Simulation summary

[PBE+D3(BJ)] FeNbTe3 (P21/m), spins alternating (010) planes: theoretical density = 7.357 g/cm³, average nearest-neighbor distance = 2.638 Å
[DFT-PBE] HfTi2Si2 (No. 139): volume per atom = 16.6 Å^3/atom
[r²SCAN+rVV10] SnGe2Sb2S6 (No. 160): volume per atom = 23.5 Å^3/atom
[BLYP] NbVO4 (No. 119): density of states N(E) averaged over approximately EF ± 0.2 eV = 0.484 states/eV per atom, spin polarisation in the vicinity of the Fermi level = 88.35 %, highest spin moment of any atom = 1.713 μ_B
[DFT (r2SCAN)] CaPbHf2O6 (Amm2), at 10 GPa: lattice parameter a = 4.067 Å, length of lattice vector b = 7.905 Å, lattice constant c = 7.914 Å, theoretical density = 9.139 g/cm³, average nearest-neighbor distance = 2.118 Å, minimum first-shell distance around Hf = 2.013 Å
[MS2] InGaSSe, free-standing 2D crystal, -1% equibiaxial in-plane strain: hole effective mass (harmonic mean over directions) = 0.297 m₀
[DFT (r2SCAN)] Cu3O4 (No. 141): density of states N(E) averaged over approximately EF ± 0.4 eV = 0.653 states/eV per atom
[revPBE] CrOCl, free-standing 2D crystal, +1.6% equibiaxial in-plane strain: net spin moment = 1.00 μB per atom